{"formula": "ordered SnCd0.25Hg0.75S2", "sg": "P-3m1", "xc": "r2SCAN", "remark": "doubtful: the cell and its end members may not have kept one structure", "energy of mixing from SnHgS2 and SnCdS2 in the P-3m1 structure [meV/atom]": 62.98}
{"formula": "La3Ti2N6(101) surface", "sg": "I4/mmm", "case": "t_film = 7.7 Å", "xc": "HSE06", "calculated band gap [eV]": 0.00}
{"formula": "AuCu5Sn4", "sg": "P1", "case": "neutral V(Cu) center (next to 2 Au, 3 Cu and 5 Sn), 30-atom supercell, elemental reference states", "xc": "r2SCAN+SOC", "remark": "doubtful: it includes the strain energy of another functional's geometry", "defect formation energy [eV]": -0.45}
{"formula": "ScTiCo2(110) surface", "sg": "Fm-3m", "case": "t_film = 8.5 Å", "xc": "r2SCAN", "remark": "doubtful", "density of states within about 0.2 eV of the Fermi level [states/eV per atom]": 0.664, "spin polarisation near the Fermi level [%]": -14.19, "largest spin moment on one atom [μB]": 1.060}
{"formula": "Au2In", "sg": "I4/mmm", "case": "Cu substituting for Au, 1 in 18", "xc": "HSE06", "density of states within about 0.4 eV of the Fermi level [states/eV per atom]": 0.291}
{"formula": "CsRbTlSb(010) surface", "sg": "Imm2", "case": "t_film = 12.4 Å", "xc": "HSEsol", "calculated band gap [eV]": 0.55}
{"formula": "SrLaAuGe(110) surface", "sg": "F-43m", "case": "t_film = 7.9 Å", "xc": "r2SCAN", "work function [eV]": 3.03}
{"formula": "ZnPo", "sg": "F-43m", "case": "neutral Po vacancy, 32-atom cell", "xc": "AM05", "calculated widest gap near the Fermi level [eV]": 0.552, "calculated gap between filled and empty levels [eV]": 0.552}